At the binary-encounter-Bethe (BEB) theory on G0W0 levels//ωB97X-D3(BJ) level, gaseous ZrHF3 (name: trifluorohydridozirconium) (remark: not checked against measurements) shows a total electron-impact ionization cross section at 12 eV of 0.0370 Å², a total electron-impact ionization cross section at 15 eV of 0.389 Å², a total electron-impact ionization cross section at 20 eV of 1.81 Å², a total electron-impact ionization cross section at 30 eV of 4.17 Å², a total electron-impact ionization cross section at 50 eV of 6.50 Å² and a total electron-impact ionization cross section at 70 eV of 7.47 Å².
According to optB88-vdW//rev-vdW-DF2, SiH4 adsorbed on Si-terminated C54-TiSi2(111) precovered with 10.3 CH3 per nm² (1.36 nm² cell) (remark: the same calculation in rev-vdW-DF2 missed its lab check on clean surfaces; the surface itself rearranges; the layer has a lower arrangement that the search missed; may include a further rebuilding of the surface) has an adsorption energy (negative if bound) of -0.30 eV.
At the r²SCAN with a full core hole level, an O atom (of a hydroxyl; neighbours Ga at 1.86 Å (which has 4 O), Ga at 1.90 Å (5 O); H at 0.983 Å; 0.98 Å from the defect) at interstitial H (charge +1; as a hydroxyl; nearest metals Ga at 2.4 Å, Ga at 2.6 Å, Ga at 2.6 Å, Ga at 2.8 Å and Ga at 3.4 Å) in amorphous Ga-Zn-O with Ga:Zn = 5:1 (broadening = 1 eV, energy calibrated to expt. ZnO peak) (remark: such values missed their lab check; a learned potential made the glass; includes a lasting rearrangement of the glass) shows an onset of the O K-edge absorption (where the cross-section reaches 0.25 Mb) of 534.44 eV, a centroid of the O K-edge absorption (over 528 to 548 eV) of 539.85 eV and a peak energy of the O K-edge absorption (the only peak) of 538.0 eV.
According to r²SCAN, an O atom (bonded to 3 In and 1 Ga; 2.83 Å from the defect) at an O vacancy holding one H (charge +1; as H on metal; the missing O was bonded to 2 In and 1 Ga; nearest metals Ga at 1.9 Å, In at 2.1 Å, In at 2.4 Å, Ga at 3.0 Å and In at 3.1 Å) in amorphous In-Ga-O with In:Ga = 2:1 (remark: not checked against measurements; a learned potential made the glass; without the cell's charged background, about 0.2 eV higher per unit of positive charge; with the core hole its sign may differ) has an initial-state O 1s binding-energy shift (relative to its element's mean in the defect-free film) of 0.34 eV and an initial-state O 1s binding-energy shift (relative to the same atom without the defect) of 0.17 eV.
According to rev-vdW-DF2, the elementary step SiHCl3* → SiCl3* + H* on the F-precovered (5.1 per nm²) Si-terminated IrSi(011) surface, axes b < a < c (surface cell area 1.57 nm²) (remark: this method missed its lab check on clean surfaces' barriers) has an activation barrier from the adsorbed reactant of 0.36 eV and an energy of the transition state less that on the clean surface, both relative to the gas of 0.32 eV.
At the optB88-vdW//rev-vdW-DF2 level, Mo(CH2CHCHCH2)3 on the (110) surface of molybdenum precovered with 9.1 oxygen atoms per nm² (surface cell area 1.75 nm²) (remark: the same calculation in rev-vdW-DF2 missed its lab check on clean surfaces) shows an adsorption energy (negative if bound) of -2.24 eV.
According to r²SCAN, an O atom (neighbours Ga at 1.81 Å (which has 4 O), Zn at 1.90 Å (4 O), Zn at 1.93 Å (4 O); 3.19 Å from the defect) at an O vacancy holding one H (charge 0; as H on metal; the missing O was bonded to 2 Ga and 1 Zn; nearest metals Ga at 1.7 Å, Ga at 2.0 Å, Zn at 2.1 Å, Zn at 2.5 Å and Zn at 3.4 Å) in amorphous Ga-Zn-O with Ga:Zn = 1:2 (remark: not checked against measurements; a learned potential made the glass; this form is never the stable one in HSE06) has an isotropic ¹⁷O hyperfine coupling of -71.7 MHz, a principal ¹⁷O hyperfine value (smallest in size) of -62.5 MHz, a principal ¹⁷O hyperfine value (middle in size) of -62.7 MHz and a principal ¹⁷O hyperfine value (largest in size) of -89.8 MHz.
At the r²SCAN on HSE06 geometries level, a tellurium–tellurium defect pair (Te(Si)–Te(Si)) in Si (silicon) (charge +1, spin 1/2, about C3v symmetry, nucleus: Si with 3 Si at 2.33 to 2.34 Å and 1 Te at 2.57 Å, with the most spin, mean of 3 alike) (remark: probably depends on the cell's size; the isotropic part lacks core polarization) shows an isotropic ²⁹Si hyperfine coupling a of -17.8 MHz and an axial ²⁹Si hyperfine coupling b (A∥ = a + 2b) of -9.78 MHz.
At the ωB97M-V/SMD//B3LYP-D4 level, Sn–O bond breaking in Sn(OH)3–OIn(OH)2(H2O) by HF2⁻ (aq), a cluster model of oxides of In, Ga, Zn or Sn such as IGZO or ITO (plus 3 explicit H2O, etchant conc. 1 M, route beginning with attachment of the incoming group to the metal) (remark: this method missed its lab check; includes the metal's uptake of water; the metal may hold too few waters; forms with a further bridge, which can be much lower, were left out) shows a Gibbs energy of the reactant complex relative to the separated reactants (25 °C) of -87.0 kJ/mol, a Gibbs energy of the first transition state relative to the separated reactants (Sn-F forms, 25 °C) of -65.7 kJ/mol, a Gibbs energy of the first intermediate relative to the separated reactants (with the bond whole and a new group other than water on the metal, 25 °C) of -125.9 kJ/mol, a Gibbs energy of the second transition state relative to the separated reactants (Sn-F forms, 25 °C) of -86.5 kJ/mol and a Gibbs energy of the second intermediate relative to the separated reactants (with the bond whole and a new group other than water on the metal, 25 °C) of -147.1 kJ/mol.
According to DD-PBE0 on HSE06 geometries, a vacancy of O next to a vacancy of O in ZrSiO4 in I41/amd (charge -3, spin 1/2, about C1 symmetry, nucleus: Zr with 6 O at 2.20 to 2.68 Å and 1 Zr at 3.09 Å, with the most spin) (remark: hardly checked against measurements for such a metal; much of the isotropic part may be the PAW potential's error; the isotropic part is numerically unsure by about 3 MHz; the orbital term is left out, and may be large; the isotropic part lacks core polarization) has an isotropic ⁹¹Zr hyperfine coupling a of 89.2 MHz.
According to r²SCAN+rVV10, BCl3 on bare Ge(111)-(2×2) featuring adatoms and rest atoms (non-dissociative adsorption, θ = 0.60 nm⁻²) (remark: at best metastable, as a reacted form is lower in r2SCAN+rVV10) has a net Bader charge on the adsorbate of -0.64 e and a vacuum level shift on adsorption of 0.71 eV.
According to HSE06 on r²SCAN geometries, an O atom (bonded to 1 In, 1 Ga and 2 Zn; 2.83 Å from the defect) at interstitial H (charge -1; as H on metal; nearest metals Zn at 1.6 Å, Zn at 1.9 Å, Zn at 2.7 Å, Ga at 2.9 Å and Zn at 3.3 Å) in amorphous In-Ga-Zn-O (In:Ga:Zn = 1:3:6) (remark: such values missed their lab check; a learned potential made the glass; usually not the lowest form at this charge; includes a lasting rearrangement of the glass) has a quadrupole coupling C_Q of ¹⁷O of 2.69 MHz.
According to r²SCAN on HSE06 geometries, an oxygen–sulfur defect pair (O(N)–S(N)) in AlN (aluminum nitride) (charge +1, spin 1/2, about C1 symmetry, nucleus: N with 4 Al at 1.86 to 1.90 Å, 1.86 Å from the atom with the most spin) (remark: this charge is never the stable one) has a quadrupole coupling eQVzz/h of ¹⁴N of -0.44 MHz and a net spin on the atom (in its Voronoi cell) of 0.055 electrons.
According to rev-vdW-DF2, the band of the symmetric Mo-O stretch of OH bonded to Mo (mixed with the motion of the slab's own bonds; one mode per cell) at the reacting site after the step O-MoCl3(OH)* + H2O → O-MoCl2(OH)2* + HCl (earlier: MoCl5 binds at O-H and loses Cl as HCl, then H2O replaces the grafted group's Cl with OH, releasing HCl) on (101) surface of α-cristobalite SiO2 with 4.9 Q³ silanols/nm² (cell area 1.6 nm²) (remark: the product may have lower forms) has a mean length of the stretching bonds of 1.878 Å.
At the r²SCAN level, gold at an interstitial site (Au(i)) in 4H-silicon carbide (4H polytype, +1 charge state, Si site with 4 C neighbors at 1.89–1.90 Å) (remark: such values missed their lab check) shows an initial-state C 1s binding-energy shift from the perfect crystal (mean over 2 atoms 1.8 Å from the defect's centre) of 0.94 eV, an initial-state C 1s binding-energy shift from the perfect crystal (one atom 2.8 Å from the defect's centre, the 3rd highest in value of 3 sorts there) of -0.45 eV, an initial-state C 1s binding-energy shift from the perfect crystal (one atom 2.8 Å from the defect's centre, the 2nd highest in value of 3 sorts there) of -0.36 eV and an initial-state C 1s binding-energy shift from the perfect crystal (mean over 2 atoms 2.8 Å from the defect's centre, the highest in value of 3 sorts there) of 1.77 eV.
At the r²SCAN level, a Zn atom (bonded to 4 O; 2.29 Å from the defect) at an O vacancy (charge +2; the missing O was bonded to 1 In and 2 Zn; nearest metals In at 2.2 Å, Zn at 2.3 Å, Zn at 2.5 Å, In at 3.2 Å and In at 3.7 Å) in amorphous In-Zn-O with In:Zn = 5:1 (remark: such values missed their lab check; a learned potential made the glass) shows a quadrupole coupling C_Q of ⁶⁷Zn of 39.2 MHz and a field-gradient asymmetry η of 0.48.